1. In$_4$Mg$_5$Pd$_4$ in P$\bar{1}$, triclinic, neutral $\mathrm{B_{i}}$ defect, cell size N$_{atoms}$ = 26: HSE06 density of states within about 0.4 eV of the Fermi energy 0.263 states/eV per atom
2. N$_2$TaW in Cmc2$_1$, orthorhombic, $\mathrm{Hf_{Ta}}$ defect, 1 of 8 replaced: PBEsol density of states within about 0.4 eV of the Fermi energy 0.379 states/eV per atom
3. Al$_4$CuLa$_2$Rh$_3$ in P$\bar{4}$m2, tetragonal, $\mathrm{Mn_{Cu}}$ defect, 1 of 4 replaced: HSE06 density of states within about 0.4 eV of the Fermi energy 0.587 states/eV per atom, spin polarisation of the electronic states near the Fermi level -1.27 %, net spin magnetization integrated over the cell 3.129 μ_B, largest atomic spin magnetic moment 4.204 μ_B
4. Ag$_3$Pd$_{13}$ in Amm2, orthorhombic: r2SCAN density of states within about 0.4 eV of the Fermi energy 1.325 states/eV per atom
5. AuCu$_2$Hf$_3$Zn$_3$ in P31m, trigonal: HSE12s density of states within about 0.4 eV of the Fermi energy 0.499 states/eV per atom
6. AuIn$_4$Pd in P4/mmm, tetragonal, neutral $\mathrm{Pd_{Au}}$ defect, cell size N$_{atoms}$ = 24: r²SCAN+D3(BJ)-ATM density of states within about 0.4 eV of the Fermi energy 0.357 states/eV per atom
7. CaGa$_6$Ni in P4/mmm, tetragonal: HSE06 density of states within about 0.4 eV of the Fermi energy 0.226 states/eV per atom
8. PtSr$_2$Zn$_7$ in C222, orthorhombic, $\mathrm{Al_{Zn}}$ defect (site 4 of 5), 1 of 21 replaced: vdW-DF2 density of states within about 0.4 eV of the Fermi energy 0.446 states/eV per atom
9. Mn$_2$Nb$_3$Ru$_6$Ta in I4mm, tetragonal: MS-PBEl density of states within about 0.4 eV of the Fermi energy 0.586 states/eV per atom, spin polarisation of the electronic states near the Fermi level 10.54 %, largest atomic spin magnetic moment 3.831 μ_B
10. CuAgO2 in I4122: r2SCAN density of states within about 0.4 eV of the Fermi energy 0.503 states/eV per atom, modulus of rigidity (Hill average) 15.49 GPa, Young's modulus (Voigt–Reuss–Hill average) 44.83 GPa, ΔH$_{mix}$ relative to AgO (P42/mmc) and CuO (P42/mmc) -1.271 meV atom⁻¹, ν$_H$ 0.447
11. AuGeHf$_4$N$_2$ in P$\bar{6}$m2, hexagonal: PBEsol density of states within about 0.4 eV of the Fermi energy 0.398 states/eV per atom
12. PSc$_5$Se$_4$ in I4/m, tetragonal, $\mathrm{Cl_{Se}}$ defect, 1 of 12 replaced: PBEsol density of states within about 0.4 eV of the Fermi energy 0.513 states/eV per atom
13. AgCo$_2$Sc$_5$ in Fmmm, orthorhombic, neutral $\mathrm{V_{Ag}}$ defect, cell size N$_{atoms}$ = 32: PBEsol density of states within about 0.4 eV of the Fermi energy 1.032 states/eV per atom
14. FeGeY in I4/mmm, tetragonal, $\mathrm{Sn_{Ge}}$ defect, 1 of 10 replaced: r2SCAN (remark: doubtful: it relaxed to a cell whose proportions differ from the given one's by over 8%) density of states within about 0.4 eV of the Fermi energy 0.612 states/eV per atom, spin polarisation of the electronic states near the Fermi level -33.53 %, net spin magnetization integrated over the cell 21.03 μ_B, largest atomic spin magnetic moment 2.849 μ_B
15. HfS$_4$V in P$\bar{3}$m1, trigonal, $\mathrm{Lu_{Hf}}$ defect, 1 of 6 replaced: HSE06+D3(BJ) density of states within about 0.4 eV of the Fermi energy 0.127 states/eV per atom, spin polarisation of the electronic states near the Fermi level 24.83 %, net spin magnetization integrated over the cell 5.928 μ_B, largest atomic spin magnetic moment 1.162 μ_B
16. Ir$_3$Ti in P6$_3$/mmc, hexagonal, $\mathrm{Mo_{Ti}}$ defect, 1 of 6 replaced: HSE06 density of states within about 0.4 eV of the Fermi energy 0.465 states/eV per atom
17. tetragonal Pt$_2$Si, $\mathrm{Ca_{Pt}}$ defect, 1 of 16 replaced: HSE06 density of states within about 0.4 eV of the Fermi energy 0.328 states/eV per atom
18. Sr3Ni4Sb4 in I-42m, neutral Ni vacancy, 33-atom cell: HSE06 density of states within about 0.4 eV of the Fermi energy 0.391 states/eV per atom
19. RuRh2Ga3 in P-3m1, Au substituting for Ru, 25% Au: r2SCAN density of states within about 0.4 eV of the Fermi energy 0.310 states/eV per atom
20. NbRhCoGa in F-43m: r2SCAN density of states within about 0.4 eV of the Fermi energy 0.222 states/eV per atom, spin polarisation of the electronic states near the Fermi level 82.44 %, largest atomic spin magnetic moment 1.677 μ_B
21. CoTi$_2$ in Fd$\bar{3}$m, cubic, $\mathrm{Bi_{Ti}}$ defect (6-fold site), 1 of 16 replaced: r2SCAN density of states within about 0.4 eV of the Fermi energy 0.979 states/eV per atom
22. AlCu$_8$Ga$_3$Nb$_4$ in I4/mmm, tetragonal: PBEsol density of states within about 0.4 eV of the Fermi energy 0.513 states/eV per atom, ΔH$_{mix}$ relative to NbCu$_2$Al (P4/mmm) and NbCu$_2$Ga (P4/mmm) -1.207 meV atom⁻¹
23. Ag$_{14}$AuBi in Amm2, orthorhombic: BLYP density of states within about 0.4 eV of the Fermi energy 0.290 states/eV per atom
24. NpSb$_2$(110) surface in Cmce, orthorhombic, 8.6 Å thick film: LDA density of states within about 0.4 eV of the Fermi energy 2.653 states/eV per atom, spin polarisation of the electronic states near the Fermi level 82.41 %, largest atomic spin magnetic moment 3.672 μ_B
25. CGeSi$_3$ in Imm2, orthorhombic: LDA density of states within about 0.4 eV of the Fermi energy 0.072 states/eV per atom
26. Hf$_6$PdSb in Pm$\bar{3}$, cubic: LDA density of states within about 0.4 eV of the Fermi energy 0.877 states/eV per atom
27. Zr2Sn in Pnma, neutral Zr vacancy (site 1 of 2), 24-atom cell: v2-sregTM density of states within about 0.4 eV of the Fermi energy 0.892 states/eV per atom
28. TiCu2Al in Fm-3m, Zn substituting for Al, 1 in 8: r2SCAN density of states within about 0.4 eV of the Fermi energy 0.398 states/eV per atom
29. Ti3Nb3Ge4 in C2: HSE06 density of states within about 0.4 eV of the Fermi energy 0.292 states/eV per atom
30. PtRh2S4 in I41/amd, neutral S vacancy, 28-atom cell: PBEsol density of states within about 0.4 eV of the Fermi energy 0.540 states/eV per atom
31. Bi$_2$MnSc$_6$ in P$\bar{6}$2m, hexagonal: LDA density of states within about 0.4 eV of the Fermi energy 0.868 states/eV per atom
32. Hf$_3$OZr in Pm$\bar{3}$m, cubic, $\mathrm{N_{O}}$ defect, doped with 25% nitrogen: LDA density of states within about 0.4 eV of the Fermi energy 0.713 states/eV per atom